Computed values

We ran r2SCAN meta-GGA on Mg3Al4Mo(HPO4)4(PO4)4·8H2O [P1, No. 1] and found that its maximum local moment m_max is 2.16 μ_B and its magnetization is 0.06 T.

When Ti8NH2 [P-3m1] is calculated with r2SCAN meta-GGA (remark: the magnetic order is undecided), the maximum local moment m_max is 0.14 μ_B, the magnetization is 0.04 T, the unsigned degree of spin polarisation at E_F is 10 % and the FM stabilisation energy against the most favourable competing order is 3 meV per magnetic atom.

When FeCo6In3 [P2_1/m, No. 11] is calculated with r2SCAN meta-GGA, the maximum local moment m_max is 3.07 μ_B, the magnetization is 1.02 T, the unsigned degree of spin polarisation at E_F is 25 % and the FM stabilisation energy against the most favourable competing order is 14 meV per magnetic atom.

We ran r2SCAN meta-GGA on HfFe3Co8Ga4 [R-3m, No. 166] and found that its maximum local moment m_max is 2.98 μ_B, its magnetization is 1.01 T, its unsigned degree of spin polarisation at E_F is 28 % and its FM stabilisation energy against the most favourable competing order is 12 meV per magnetic atom.